When Al2 N7 Sc4 Y1 (I4mm, tetragonal) (-1.6% equibiaxial strain in (100)) is calculated with GGA-PBE, the lattice parameter c is 30.67 Å, the crystal density is 4.493 g/cm^3, the ⟨dNN⟩ is 2.095 Å, the shortest N–X distance (X in the first shell) is 2.002 Å, the maximum distance from N to its first-shell neighbors is 2.403 Å and the out-of-plane strain ε⊥ for the (100) orientation is 0.826 %.